Formula, Case, Method, Remark, Mean anion displacement relative to the cations [Å], Effective charge of an anion over its travel [e]
polar orthorhombic (Pca21) HfO2 with Y on 6.25% of the cation sites and H on 3.12% of the anion sites, "stress-free, one quasi-random Hf30Y2O62H2 cell, uniform polarization reversal with the polar and spacer layers swapping roles", r²SCAN+rVV10, -, 0.555, -1.91
polar o-phase (Pca21) ZrO2 containing uncompensated O vacancies at a site concentration of 3.12%, "(111)-oriented film under -2% in-plane biaxial strain, Zr32O62 cell, homogeneous polarization reversal in which the polar layers become spacers and the spacers become polar", r²SCAN+rVV10, -, 0.621, -2.05
"Pca2₁ ZrO2 with 6.25% In on cation sites, compensated by vacancies on 1.56% of O sites", "(001) thin film, in-plane biaxial strain +2%, one Zr30In2O63 quasirandom supercell, homogeneous ferroelectric switching with the path passing through the tetragonal polymorph", r²SCAN+rVV10, "the tetragonal structure is no minimum here, so the path may pass by others", 0.496, -1.89
polar Pca2₁ Hf0.5Zr0.5O2 with cation-site Y and anion-site F fractions of 12.5% and 6.25% respectively, "unstressed, one Hf14Zr14Y4O60F4 SQS, uniform polarization inversion, polar → tetragonal → reversed polar", r²SCAN+rVV10, the tetragonal structure is distorted, 0.550, -1.82